{"compound": "amorphous InGaZnO4", "system": "In atom (bonded to 5 O; 3.29 Å from the defect) at an O vacancy (charge +2; the missing O was bonded to 1 In, 2 Ga and 1 Zn; nearest metals Ga at 2.2 Å, Ga at 2.2 Å, In at 2.3 Å, Zn at 2.7 Å and In at 3.3 Å)", "method": "HSE06 on r2SCAN geometries", "remark": "such values missed their lab check, which had only other elements; a learned potential made the glass; the sign means little, as η is near 1", "quadrupole coupling C_Q of ¹¹⁵In [MHz]": 71}
{"compound": "amorphous indium gallium zinc oxide with an atomic ratio of In:Ga:Zn = 10:1:1", "system": "In atom (bonded to 6 O; 3.70 Å from the defect) at interstitial H (charge -1; as H on metal; nearest metals In at 1.8 Å, In at 2.1 Å, In at 2.8 Å, In at 2.8 Å and In at 2.8 Å)", "method": "HSE06 on r2SCAN geometries", "remark": "such values missed their lab check, which had only other elements; a learned potential made the glass; usually not the lowest form at this charge", "quadrupole coupling C_Q of ¹¹⁵In [MHz]": 194}
{"compound": "amorphous indium gallium zinc oxide with an atomic ratio of In:Ga:Zn = 2:1:1", "system": "In atom (with a share of the trapped electrons; neighbours O at 2.10, 2.11, 2.13 and 2.54 Å; nearest metal In at 2.98 Å; 1.7 Å from the defect) at an O vacancy (charge 0; the missing O was bonded to 4 In; nearest metals In at 1.7 Å, In at 1.9 Å, In at 2.4 Å, In at 2.7 Å and In at 3.6 Å)", "method": "LAK on r2SCAN geometries", "remark": "such values missed their lab check, which had only other elements; a learned potential made the glass", "quadrupole coupling C_Q of ¹¹⁵In [MHz]": -181, "field-gradient asymmetry η": 0.72}
{"compound": "amorphous indium gallium zinc oxide with an atomic ratio of In:Ga:Zn = 4:2:3", "system": "In atom (bonded to 5 O at 2.04 to 2.31 Å), defect-free, quenched sample 4", "method": "r2SCAN", "remark": "such values missed their lab check, which had only other elements; a learned potential made the glass", "quadrupole coupling C_Q of ¹¹⁵In [MHz]": -234, "field-gradient asymmetry η": 0.83}
{"compound": "amorphous In2O3", "system": "In atom (bonded to 5 O; 3.74 Å from the defect) at an O vacancy holding one H (charge +1; as H on metal; the missing O was bonded to 3 In; nearest metals In at 1.9 Å, In at 2.3 Å, In at 2.4 Å, In at 3.4 Å and In at 4.0 Å)", "method": "LAK on r2SCAN geometries", "remark": "such values missed their lab check, which had only other elements; a learned potential made the glass", "quadrupole coupling C_Q of ¹¹⁵In [MHz]": -88}
{"compound": "amorphous indium gallium zinc oxide with an atomic ratio of In:Ga:Zn = 3:1:2", "system": "In atom (bonded to 5 O; to 6 O without the defect; 3.60 Å from the defect) at an O vacancy holding one H (charge -1; as H on metal; the missing O was bonded to 1 In, 1 Ga and 2 Zn; nearest metals Zn at 1.9 Å, Ga at 1.9 Å, Zn at 2.4 Å, In at 3.2 Å and Ga at 3.4 Å)", "method": "HSE06 on r2SCAN geometries", "remark": "such values missed their lab check, which had only other elements; a learned potential made the glass; it may ionize in a larger cell; metals trap two of the electrons, and in HSE06 such forms are almost never as stable as charge +1", "quadrupole coupling C_Q of ¹¹⁵In [MHz]": 320}
{"compound": "amorphous indium gallium zinc oxide with an atomic ratio of In:Ga:Zn = 5:1:3", "system": "In atom (bonded to 5 O; 3.39 Å from the defect) at interstitial H (charge +1; as a hydroxyl; nearest metals Zn at 2.4 Å, In at 2.6 Å, Ga at 2.6 Å, In at 2.8 Å and In at 3.1 Å)", "method": "HSE06 on r2SCAN geometries", "remark": "such values missed their lab check, which had only other elements; a learned potential made the glass; the sign means little, as η is near 1", "quadrupole coupling C_Q of ¹¹⁵In [MHz]": -176}
{"compound": "amorphous In-Ga-Zn oxide (In:Ga:Zn = 3:1:1)", "system": "In atom (bonded to 5 O; 3.19 Å from the defect) at interstitial H (charge -1; as H on metal; nearest metals Ga at 1.6 Å, Ga at 2.1 Å, Ga at 3.1 Å, In at 3.2 Å and In at 3.2 Å)", "method": "LAK on r2SCAN geometries", "remark": "such values missed their lab check, which had only other elements; a learned potential made the glass; usually not the lowest form at this charge", "quadrupole coupling C_Q of ¹¹⁵In [MHz]": 306}